[HSE12s] monoclinic Sc3Te2S2 in C2/m, (110) surface plane, 10.7 Å film (remark: doubtful: it includes the strain energy of another functional's geometry): surface energy γ = 0.62 J m⁻²
[PET-MAD-S 1.6 (machine-learned potential)] CaAuBi2 in P4/nmm, (101) surface, 12.6 Å film: surface energy γ = 0.45 J m⁻²